{"formula": "4H-SiC", "case": "antisite C on the Si sublattice neighboring vanadium at the Si position, 4H polytype, charge 0, C1 symmetry", "xc": "RPBE at r2SCAN's lattice", "interatomic distance d_C–C from the defect C, averaged over 4 adjacent C atoms (single-k-point calculation, 96-site supercell) [angstrom]": 1.656}